First-principles data

zinc-blende Si₀.₅Ge₀.₅, uniaxial strain ε = +1% along [001] by r2SCAN -> theoretical minimum direct band gap 2.049 eV
rutile SnO2 (space group P42/mnm) by WC -> theoretical minimum direct band gap 0.282 eV; vs experiment: band gap 3.6 eV (tetragonal)
La₂Zr₂O₇ (space group Fd-3m) by PBEsol -> theoretical minimum direct band gap 3.861 eV
YAuSnS₃ (space group Cmcm), (001) biaxial strain, ε = +1.5% by HSE06 -> theoretical minimum direct band gap 1.593 eV
CsInCdCl6 (space group P312) by DD-PBE0 -> theoretical minimum direct band gap 6.789 eV
C₅H₈O₃S₂ (space group P2₁/c), at a pressure of 1 GPa by DD-r2SCANH -> theoretical minimum direct band gap 5.837 eV
Zr₃Pt₄P₄ (space group I-42m) by HISS -> theoretical minimum direct band gap 1.625 eV, direction-averaged hole mass m_h (harmonic mean) 0.296 m0
Cs2Na3Br5 (space group C2/m) by RS-DDH -> theoretical minimum direct band gap 6.762 eV